[PBEsol on r2SCAN geometries] Ta2N (#162), Os diffusion via vacancies, Ta-site substitutional–vacancy pair, vacancy also on the Ta site (remark: the same calculation in r2SCAN missed its lab check): diffusion activation energy at constant vacancy concentration = 2.94 eV
[RPBE on r2SCAN geometries] TaC (#225), Fe diffusion via vacancies, Ta-site substitutional–vacancy pair, vacancy also on the Ta site (remark: the same calculation in r2SCAN missed its lab check): diffusion activation energy at constant vacancy concentration = 4.20 eV
[r2SCAN] IrAl (Pm-3m), Cd migration by the vacancy mechanism, on Ir's site, paired with a vacancy of Ir (remark: this method missed its lab check; the ideal crystal is unstable in this method; an upper bound): diffusion activation energy at constant vacancy concentration = 4.78 eV
[optB86b-vdW on r2SCAN geometries] CoSi2 (Fm-3m), Fe migration by the vacancy mechanism, on Co's site, paired with a vacancy of Co (remark: the same calculation in r2SCAN missed its lab check; an upper bound; a lower path may be missing): diffusion activation energy at constant vacancy concentration = 2.20 eV
[RPBE on r2SCAN geometries] TiN (Fm-3m), K migration by the vacancy mechanism, on Ti's site, paired with a vacancy of Ti (remark: the same calculation in r2SCAN missed its lab check): diffusion activation energy at constant vacancy concentration = 3.19 eV
[optB86b-vdW on r2SCAN geometries] ScAl (#221), Fe diffusion via vacancies, Al-site substitutional–vacancy pair, vacancy also on the Al site (remark: the same calculation in r2SCAN missed its lab check; the whole cell distorts, so it may depend on the cell's size; an upper bound): diffusion activation energy at constant vacancy concentration = 2.50 eV
[PBEsol on r2SCAN geometries] TaN (#187), Au diffusion via vacancies, N-site substitutional–vacancy pair, vacancy also on the N site (remark: the same calculation in r2SCAN missed its lab check; may not be converged with the cell's size): diffusion activation energy at constant vacancy concentration = 2.87 eV
[RPBE on r2SCAN geometries] OsAl (#221), Hf diffusion via vacancies, Al-site substitutional–vacancy pair, vacancy also on the Al site (remark: the same calculation in r2SCAN missed its lab check): diffusion activation energy at constant vacancy concentration = 3.81 eV